| formula | system | functional | remark | isotropic hyperfine coupling constant A_iso of the 63Cu nucleus with the most spin density, charge state 0 [MHz] |
|---|---|---|---|---|
| Cu_Ga-H complex near the a-HfO2/a-InGaZnO4 interface | 3.1 Å into the a-InGaZnO4 from interface 1 | HSE | one site in one model; this method missed its lab check | -384.1 |